{"formula": "hexagonal Zr4InC2S", "sg": "P-6m2", "case": "neutral S_C, 32-atom cell, μi = μi(pure element)", "xc": "HSE06 hybrid DFT", "remark": "doubtful: it includes the strain energy of another functional's geometry", "defect formation energy [eV]": -0.32}
{"formula": "rhombohedral ordered Hg0.25Zn0.75S", "sg": "R3m", "case": "neutral V_Hg (site 2 of 2), 48-atom cell, μi = μi(pure element)", "xc": "DFT (PBEsol)", "defect formation energy [eV]": 1.75}
{"formula": "tetragonal LuFe4Al8", "sg": "I4/mmm", "case": "neutral Al_Fe, 26-atom cell, μi = μi(pure element)", "xc": "HSE06 hybrid DFT", "remark": "doubtful: it includes the strain energy of another functional's geometry", "defect formation energy [eV]": 0.86}
{"formula": "tetragonal ZrGaSe", "sg": "P4/nmm", "case": "neutral Ga_Zr, 24-atom cell, μi = μi(pure element)", "xc": "PET-MAD-S 1.6 (machine-learned potential)", "defect formation energy [eV]": 3.87}